Calculated properties

* oxygen interstitial close to the amorphous ZrO2/amorphous Al2O3 interface, 0.2 Å into the amorphous Al2O3 from interface 2, bonded to 1 Al + 1 O + 2 Zr at charge 0, bonded to 1 Al + 2 Zr at charge -2: TASK (remark: one site in one model; not converged with the cell's size; the same calculation in HSE06 missed its lab check) trap energy E_T − E_V for the 0/-2 transition, with respect to the a-ZrO2 valence band 1.26 eV